First-principles data

When Bi1 Li1 Se1 [P2_1/m, No. 11] is calculated with SOGGA, the volume per atom is 25 Å^3/atom. When a Lu_Sr center in Ca1 Sr1 Te4 [P4/nbm, No. 125] (25% Lu) is calculated with mBJ, the calculated maximum bandgap in the neighbourhood of the Fermi energy is 0.446 eV and the calculated HOMO-LUMO energy gap ΔEHL is 0.000 eV. When a two-dimensional structure of I2 Mg1 [P3m1, No. 156] (4 layers) is calculated with PBEsol+D3(BJ), the E_vac − E_VBM is 6.6 eV. When Sn substituting for Ga (site 2 of 4) in Sr3Ga8 [C2/m] (1 in 24) is calculated with PET-MAD-S 1.6 (machine-learned potential), the ΔE_sub is 0.0 eV. When an Al_Fe center in Fe1 Hf3 N1 [Cmcm, No. 63] (1 in 6) is calculated with r2SCAN+rVV10 (remark: doubtful: it includes the strain energy of another functional's geometry), the ΔE_sub is -0.4 eV. When Be1 Se1 Te3 Zn3 [Cm, No. 8] is calculated with r2SCAN meta-GGA, the calculated electronic band gap is 1.6 eV. When Cs2PdS2 [Immm] is calculated with evGW@r2SCAN, the calculated maximum bandgap in the neighbourhood of the Fermi energy is 2.826 eV and the calculated HOMO-LUMO energy gap ΔEHL is 2.826 eV. When Ru substituting for Co (site 3 of 4) in Ir3Co4 [R3m] (25% Ru) is calculated with DFT (PBEsol), the electronic density of states near the Fermi level (within about 0.4 eV) is 1.199 states/eV per atom, the spin polarization P close to the Fermi level is -19.37 %, the net spin magnetic moment per cell is 4.751 μ_B and the largest on-site spin moment is 1.638 μ_B. When a Te_S^{0} center in a sheet of Ga1 In1 S1 Te1 (36-atom cell, from the pure elements) is calculated with PET-OMat-S+D3(BJ) (machine-learned potential), the E_form is 0.6 eV. We ran DFT (PBEsol) on a thin film exposing the (10-10) face of Co3 Nb2 Sn1 (about 9 Å thick (on the ordered crystal's own axes), with Rh for the outermost Co) and found that its work function Φ is 4.5 eV. We ran DFT (PBEsol) on epsilon-Ti2N (0 0 1) [P4_2/mnm, No. 136] (7.5 Å film) and found that its electronic density of states near the Fermi level (within about 0.2 eV) is 1.007 states/eV per atom. When a two-dimensional structure of Mn1 Ni2 S6 [C2/m, No. 12] (2 layers) is calculated with r2SCAN meta-GGA, the largest on-site spin moment is 3.034 μ_B. When Mn5Fe2Ni3 [P4/mmm] is calculated with MEAM (force field), the volume per atom is 12 Å^3/atom. When Fe1 Pd1 Pt4 (1 1 0) [P4/mmm, No. 123] (5.8 Å film) is calculated with MACE-MPA-0 (machine-learned potential), the surface energy is 2.0 J m-2. We ran DFT-LDA on Hf1 S6 V1 Zr1 [P312, No. 149] (remark: doubtful: it includes the strain energy of another functional's geometry) and found that its heat of formation is -1.5 eV per atom. We ran DFT (PBEsol) on P1 S2 Y3 [P-3m1, No. 164] and found that its elastic constant C33 is 148.2 GPa, its elastic constant C44 is 85.20 GPa, its νH is 0.252, its speed of sound (longitudinal, polycrystalline) is 6.080 km s⁻¹, its transverse elastic wave velocity in the polycrystal is 3.500 km s⁻¹ and its Debye temperature ΘD from the average sound velocity is 420.3 K.